DFT results

1. alpha-GaN, arsenic–nitrogen defect pair (As(N)–N(i)), net spin 1 μB at charge +2 and 0 μB at charge +1: HISS + one-dimensional multiphonon theory with HSE06 coupling (remark: it has rearranged away from the named sites; one charge is never the lowest (negative U); the pair isn't bound at some charges; from an extrapolated curve; such values missed their lab check badly, and real capture can be far faster) hole capture cross section by direct multiphonon emission at 300 K for the defect in charge state +1 1.3e-20 cm²
2. zinc blende InP, rhodium replacing indium, net spin 1 μB at charge +1 and 2 μB at charge 0: r2SCAN + one-dimensional multiphonon theory with HSE06 coupling (remark: the spin is unsure; from an extrapolated curve; such values missed their lab check badly, and real capture can be far faster) hole capture cross section by direct multiphonon emission at 300 K for the defect in charge state 0 2.9e-16 cm²
3. alpha-Al2O3 (space group R-3c), interstitial Mo, net spin 1 μB at charge +1 and 0 μB at charge 0: HISS + one-dimensional multiphonon theory with HSE06 coupling (remark: other routes probably dominate; depends on where the coupling is taken; such values missed their lab check badly, and real capture can be far faster) direct non-radiative multiphonon capture cross-section for electrons at 300 K, defect initially in charge state +1 7.7e-19 cm²
4. zinc blende GaAs, zinc–vacancy defect pair (Zn(Ga)–V(Ga)), net spin 2 μB at charge 0 and 1 μB at charge -1: HISS + one-dimensional multiphonon theory with HSE06 coupling (remark: the same atoms are lower as another defect; it has rearranged away from the named sites; one vibration describes it poorly; such values missed their lab check badly, and real capture can be far faster) direct non-radiative multiphonon capture cross-section for electrons at 300 K, defect initially in charge state 0 2.2e-20 cm²